- MgP8N14 [Cmcm]: DFT (r2SCAN) phosphorus 3p occupation number per atom 1.5, VBM-referenced center of mass of the occupied P 3p partial DOS -7.26 eV, nitrogen 2p occupation number per atom 4.3, VBM-referenced center of mass of the occupied N 2p partial DOS -4.01 eV
- In4RhLa [#63]: DFT (r2SCAN) ⟨V_Bader⟩(La) 24.1 Å^3, ⟨V_Bader⟩(Rh) 22.0 Å^3, ⟨V_Bader⟩(In) 24.1 Å^3
- TaK2Br2Cl4 [#12]: r²SCAN+rVV10 effective mass mn* for electrons 10° away from the a axis 2.2 m₀, me*[010] 4.3 m₀, me* at 10° from the ab-plane normal 7.4 m₀
- Co2ZnAl [Fm-3m]: DFT (r2SCAN) imaginary dielectric function ε2 (interband only) at 0.5 eV 42, imaginary dielectric function ε2 (interband only) at 0.75 eV 35, imaginary dielectric function ε2 (interband only) at 1 eV 30, imaginary dielectric function ε2 (interband only) at 1.25 eV 30, imaginary dielectric function ε2 (interband only) at 1.5 eV 23, imaginary dielectric function ε2 (interband only) at 2 eV 16